Simulation summary

Crystal  Space group  Method  Remark  Magnetization M [Bohr magnetons per atom]
LaO3Pd  R-3, no. 148  r²SCAN  the magnetic order is undecided  0.20
inverse spinel copper cobaltite  Imma, no. 74  r²SCAN+rVV10  the magnetic order is undecided  0.00
KNO  Cmce, no. 64  r²SCANh  -  0.00
FeMnRbS3  C222_1, no. 20  r²SCAN+rVV10  -  0.00